Simulation summary

Q: What does r²SCAN+rVV10 give for CaPb2O2Cl2 (space group C2/m, no. 12)?
A: The elastic constant (C11) is 80.2 GPa, the elastic constant (C12) is 27.8 GPa, the elastic constant (C13) is 13.9 GPa, the elastic constant (C22) is 69.0 GPa, the elastic constant (C23) is 19.5 GPa and the elastic constant (C33) is 40.4 GPa.

Task: estimate the r²SCAN shifted to the HSE06 gap result for Na2LiB5P2O14 (space group P21/m, no. 11).
Answer: refractive index at long wavelengths 1.50, electronic permittivity 2.24, refractive index at 589 nm 1.50, birefringence at long wavelengths 0.032, birefringence at 589 nm 0.033 and Abbe number 90

Q: What does r2SCAN give for SrNi4Al8 (space group I4/mmm, no. 139)?
A: The states at the Fermi level is 0.29 per eV per atom.

Task: estimate the r2SCAN result for Hf8Ni21 (space group P-1).
Answer: electrons per atom (filled shells, Hf 5d) 3.2, band centre from the Fermi level (filled shells, Hf 5d) -2.95 eV, electrons per atom (filled shells, Ni 3d) 8.8 and band centre from the Fermi level (filled shells, Ni 3d) -2.08 eV

Q: What does HSE06 give for YNi(SO4)(OH)3 (space group Pnma, no. 62)?
A: The sizes of the largest moments within atomic spheres (Ni) is 1.72 μB.

Task: estimate the r2SCAN result for CaNi2Zn10 (space group Fmmm, no. 69).
Answer: elastic constant (C44) 70.3 GPa, elastic constant (C55) 25.3 GPa and elastic constant (C66) 43.6 GPa

Q: What does r2SCAN give for Ti2AuAl (space group P4/mmm, no. 123)?
A: The volume is 16 Å³/atom.

Q: What does r2SCAN give for Ca2Cu3ZnSi4 (space group P-4m2, no. 115)?
A: The states at the Fermi level per eV per atom of its element (Ca 3d) is 0.21, the states at the Fermi level per eV per atom of its element (Cu 3d) is 0.12, the states at the Fermi level per eV per atom of its element (Zn 3d) is 0.021 and the states at the Fermi level per eV per atom of its element (Si 3p) is 0.43.

Q: What does r2SCAN give for ZrCrAl6 (space group P4/mmm, no. 123)?
A: The states at the Fermi level is 0.33 per eV per atom.

Task: estimate the r2SCAN result for MnGa (space group I41/amd, no. 141).
Answer: energy of formation -0.2 eV/atom

Task: estimate the r²SCAN+U+rVV10 result for Tl3Mg2MnCl9 (space group P-3m1, no. 164).
Answer: mean Bader charge (Tl) 0.80 e, mean Bader charge (Mg) 1.74 e, mean Bader charge (Mn) 1.48 e and mean Bader charge (Cl) -0.82 e

Task: estimate the r²SCAN shifted to the HSE06 gap result for Sr2FeN2 (space group C2/m, no. 12).
Answer: computed onset above band gap 0.26 eV, onset of direct absorption at 10 per μm 2.32 eV, direct absorption at 589 nm 5.4 per μm and efficiency of an ideal solar cell 0.5 μm thick by direct absorption 23.1 %

Task: estimate the r²SCAN+rVV10 result for Ag2ICl4 (space group C2/m).
Answer: mean Bader basin volume (Ag) 18.5 Å³, mean Bader basin volume (I) 37.6 Å³ and mean Bader basin volume (Cl) 26.9 Å³

Task: estimate the r2SCAN result for CoIr2Te6 (space group C2/m).
Answer: log moment slope with log volume 4.98 and hydrostatic bulk modulus 77.2 GPa

Q: What does r2SCAN give for Sc3CrC4 (space group Immm)?
A: The elastic constant (C44) is 137 GPa, the elastic constant (C55) is 123 GPa and the elastic constant (C66) is 134 GPa.

Q: What does r²SCAN+rVV10 give for CsLiSiAs2 (space group Cmme, no. 67)?
A: The hole mass (along a) is 0.39 m_e, the hole mass (along b) is 1.3 m_e and the hole mass (along c) is 3.0 m_e.

Task: estimate the r²SCAN+rVV10 result for Sr4As3 (space group I-43d, no. 220).
Answer: mean Bader basin volume (Sr) 20.4 Å³ and mean Bader basin volume (As) 42.4 Å³

Task: estimate the r2SCAN result for SmPd3S4 (space group Pm-3n, no. 223).
Answer: reflectance (450 nm) 38 %, reflectance (550 nm) 37 %, reflectance (633 nm) 44 % and reflectance (650 nm) 43 %

Task: estimate the r2SCAN result for CdCN3H6I3 (space group Cc, no. 9).
Answer: r2SCAN gap without the coupling 3.27 eV

Task: estimate the r²SCAN+rVV10 result for KMgInBr6 (space group P-31c, no. 163).
Answer: hole mass (in the ab plane) 3.9 m_e and hole mass (along c) 4.8 m_e

Task: estimate the r2SCAN result for Ti3V3Ir2 (space group R32, no. 155).
Answer: quadrupole coupling size (V) 3.92 MHz and highest NQR line (V) 0.840 MHz

Task: estimate the r²SCAN+rVV10 result for TlInThCl6 (space group P-31c).
Answer: nearest neighbours (Th–Cl) 2.69 Å, nearest neighbours (In–Cl) 3.15 Å and nearest neighbours (Tl–Cl) 3.18 Å

Q: What does r2SCAN give for BaCa2Pd2 (space group C2/m, no. 12)?
A: The interband ε2 (0.5 eV) is 33, the interband ε2 (0.75 eV) is 33, the interband ε2 (1 eV) is 27, the interband ε2 (1.25 eV) is 22, the interband ε2 (1.5 eV) is 16 and the interband ε2 (2 eV) is 9.4.

Task: estimate the r²SCAN+rVV10 result for OsHCl6 (space group P-1).
Answer: Curie Weiss temperature -188 K